Computed values

Formula & Space group & Case & Method & Remark & Result \\
\hline
hafnium diboride & P6/mmm, #191 & AlB2 prototype, [0001] tensile loading, all other stresses zero & r2SCAN meta-GGA & this method missed its lab check & ideal tensile strength (first peak of the true stress) 58.8 GPa; ratio of the ideal strength to the Young's modulus 0.140 \\
Rh2Si & Pnma, #62 & (100) cleavage, Co2Si prototype, lattice parameters b < a < c, cut across a 0.72 Å interplanar gap, each side ending in Rh & PBEsol on rescaled r2SCAN geometries & not checked against measurements & relaxed work of separation (both faces together, in the 1×1 cell) 4.94 J/m²; rigid work of separation (both faces together, unrelaxed) 5.39 J/m²; peak traction (in rigid separation, estimated at r2SCAN's peak opening) 32.8 GPa \\
rhombohedral lanthanum aluminate & - & P at an interstitial site (P_i), in the most stable geometry along its diffusion pathway & DFT (PBEsol) & rough, as the host's stress is far from linear; depends on the cell's size; a rival form or path lies close; not checked against measurements & lowest principal value of the elastic dipole (positive if it expands the crystal) (charge -1, Fermi level at the valence band top) 25.4 eV; middle principal value of the elastic dipole (positive if it expands the crystal) (charge -1, Fermi level at the valence band top) 32.9 eV; highest principal value of the elastic dipole (positive if it expands the crystal) (charge -1, Fermi level at the valence band top) 48.1 eV \\
rhodium aluminide & Pm-3m, #221 & iodine trapped by the rhodium vacancy, I coordination: 8 Al + 6 Rh, vacancy E_f included, I ref.: HI with H2 evolved, Rh ref.: pure element & r2SCAN+rVV10 on rescaled r2SCAN geometries & not checked against measurements & solution energy (without zero-point energy) 7.95 eV; solution energy (with zero-point energy from r2SCAN) 7.97 eV \\
theta-Al2O3 & C2/m & F on O's site next to interstitial H, charge -1, spin 1/2, on the O site with 3 Al at a mean 1.83 Å, about C1 symmetry, nucleus: Al with 4 O at 1.78 to 1.83 Å, 2.61 Å from the atom with the most spin & DD-PBE0 on HSE06 geometries & this charge is never the stable one; the isotropic part lacks core polarization & isotropic ²⁷Al hyperfine coupling a 180 MHz; axial ²⁷Al hyperfine coupling b (A∥ = a + 2b) 15.3 MHz \\
amorphous In-Ga-Zn oxide (In:Ga:Zn = 4:1:1) & - & O atom (bonded to 4 In; to 3 In without the defect; 3.18 Å from the defect) at an O vacancy (charge 0; the missing O was bonded to 4 In; nearest metals In at 1.9 Å, In at 2.2 Å, In at 2.3 Å, In at 2.7 Å and In at 3.9 Å) & r2SCAN meta-GGA & such values missed their lab check; a learned potential made the glass & quadrupole coupling C_Q of ¹⁷O 3.02 MHz; field-gradient asymmetry η 0.54 \\
β-Si3N4(10-10) with 4.5 NH2 and 4.5 NH per nm², after replacing 1.5 NH2 per nm² by Br & - & reaction NH2(surface) + 1/2 Br2(g) → Br(surface) + 1/2 N2(g) + H2(g), 1.32 nm² cell & rev-vdW-DF2//r2SCAN+rVV10 & not checked against measurements & mean reaction energy (from zero up to this coverage) 0.24 eV \\
2H-molybdenum ditelluride & - & Zn atom occupying a Mo lattice site (ZnMo), at the chemical-potential limit giving the lowest formation energy, Δμ(Zn) = -1.07 eV, Δμ(Mo) = -0.92 eV (elemental references) & r2SCAN+rVV10 with HSE06 band edges & not converged with the cell's size; not checked against measurements & formation energy with Fermi level at valence band top (charge 0) 3.17 eV; formation energy with Fermi level in mid gap 3.17 eV \\